formula & space group & system & theory & remark & effective mass of electrons [m_0] & experimental value \\
\hline
W$_2$MoO$_9$ & Cmmm, No. 65 & uniaxial strain ∥ [010]: -1.5% & vdW-DF2 & doubtful: the gap is so narrow that the bands may be inverted & 0.23 & - \\
Pb$_2$TiSnO$_6$ & P4/mmm, No. 123 & - & LDA & doubtful & 0.68 & - \\
tetragonal Ruddlesden-Popper Sr3Hf2O7 & I4/mmm & +1.6% biaxial strain in the (001) plane & GGA-PBE & - & 0.53 & - \\
YGaAl$_4$N$_6$ & Cm, No. 8 & +3% equibiaxial strain in (100) & GLLB-SC & - & 0.28 & - \\
LaGaAlSb3 & P3m1 & - & PBE+D3(BJ) & - & 0.05 & - \\
Mg$_6$Zn$_2$Te$_7$Se & Imm2, No. 44 & (001) plane strained biaxially by -2.25%, remaining dimensions unchanged & GGA-PBEsol & - & 0.71 & - \\
GeSi$_3$O$_8$ & Pmmm, No. 47 & at 10 GPa & GLLB-SC & - & 0.50 & - \\
8H-silicon carbide & P6$_3$mc, No. 186 & - & LDA & - & 0.38 & SiC (α, P63mc): electron mass 0.6 m_e (averaged effective mass) \\